r2SCAN+rVV10 gives a 6-atom Nb cluster on α-cristobalite SiO2(101) with 2.4 OSiMe3 and 2.4 OH per nm² (unreacted with the surface) (remark: this method missed its lab check; may include a change of the surface itself; an atom lies within the surface; rests on an intact structure that is metastable against reacting with the surface; the flat form isn't level) a total energy difference, heaped or upright configuration minus flat-lying configuration of -3.25 eV.